hydrolysis of the Si–N bond in the silicon nitride cluster model Si(NH₂)₂(OH)-NHSiH₃ by water in aqueous solution, pure water, 4 explicit water molecules added, via the associative pathway; ωB97M-V/C-PCM//B3LYP-D4 (remark: this method missed its lab check; in ωB97M-V/SMD it lies below a neighboring minimum, so is no barrier from that side); Gibbs energy of the fourth transition state relative to the separated reactants (H transfer, 25 °C): 37.0 kJ/mol
attack of H₃PO₄ on Si(OH)₃-OHf(OH)₃ (a cluster representing hafnium silicate) that breaks the Si–O bond in water, 3 added explicit waters, c(etchant) = 1 mol/L, along the associative path; LC-ωPBE-D3(BJ)/SMD//B3LYP-D4 (remark: this method missed its lab check; includes the metal's uptake of water; the metal may hold too few waters; forms with a further bridge, which can be much lower, were left out); Gibbs energy of the fourth transition state relative to the separated reactants (Si-O breaks, 25 °C): 2.4 kJ/mol
the aqueous cleavage of the Ge-Ge bond of Ge(OH)2F-GeH3 (a cluster model of germanium) by HF2⁻, 3 further explicit waters, etchant at 1 mol/L, associative path; PBE0-D3(BJ)/SMD//B3LYP-D4 (remark: this method missed its lab check; in ωB97M-V/SMD it lies below a neighboring minimum, so is no barrier from that side); Gibbs energy of the fourth transition state relative to the separated reactants (H transfer, 25 °C): 120.3 kJ/mol
H₃O⁺-promoted hydrolysis of the Si–O bond in the Ga silicate model cluster SiF₃-OGa(OH)₂(H₂O) in water, 3 added explicit waters, c(etchant) = 1 mol/L, along the associative path; ωB97M-V/SMD//B3LYP-D4 (remark: this method missed its lab check; includes the metal's uptake of water; the metal may hold too few waters; forms with a further bridge, which can be much lower, were left out); Gibbs energy of the fourth transition state relative to the separated reactants (Si-O breaks and H transfer, 25 °C): 17.2 kJ/mol; Gibbs energy of the product complex relative to the separated reactants (25 °C): -15.1 kJ/mol
the aqueous cleavage of the Zr-O bond of Zr(OH)3-OZr(OH)3 (a cluster model of ZrO2) by HF2⁻, 1 further explicit water, etchant at 1 mol/L, a path on which the metal first binds the new group; r2SCAN-D4/SMD//B3LYP-D4 (remark: this method missed its lab check; in ωB97M-V/SMD it lies below a neighboring minimum, so is no barrier from that side; includes the metal's uptake of water; the metal may hold too few waters; with so few waters the separated reactants lie too high, so the etchant seems too reactive; forms with a further bridge, which can be much lower, were left out); Gibbs energy of the fourth transition state relative to the separated reactants (Zr-O breaks, 25 °C): -73.5 kJ/mol
indium–oxygen bond rupture by H₂O₂ in water, with the oxygen–oxygen bond preserved, for the In(OH)₂(H₂O)–OSi(OH)₃ cluster representing indium silicate, 3 additional explicit waters, etchant concentration 1 mol/L, via initial coordination of the entering group to the metal; LC-ωPBE-D3(BJ)/SMD//B3LYP-D4 (remark: this method missed its lab check; a structure keeps a stray imaginary mode; includes the metal's uptake of water; the metal may hold too few waters; forms with a further bridge, which can be much lower, were left out); Gibbs energy of the fourth transition state relative to the separated reactants (In-O breaks, 25 °C): 15.1 kJ/mol
Si-N bond breaking by HF(aq) in SiCN modeled as a SiF₃-NHCH₃ cluster, 3 added explicit waters, c(etchant) = 1 mol/L, along the associative path; DLPNO-CCSD(T)/CBS//B3LYP-D4 plus ωB97M-V/SMD solvation (remark: this method missed its lab check); Gibbs energy of the fourth transition state relative to the separated reactants (Si-N breaks and 3 H transfers, 25 °C): 1.5 kJ/mol; Gibbs energy of the product complex relative to the separated reactants (25 °C): -106.1 kJ/mol
Si–Si bond scission by NH₂O⁻ in water for the silicon model cluster SiH(SiH₃)F–SiH₃, 3 added explicit waters, c(etchant) = 1 mol/L, along the associative path; LC-ωPBE-D3(BJ)/SMD//B3LYP-D4 (remark: this method missed its lab check; in ωB97M-V/SMD it lies below a neighboring minimum, so is no barrier from that side); Gibbs energy of the fourth transition state relative to the separated reactants (H transfer, 25 °C): 26.1 kJ/mol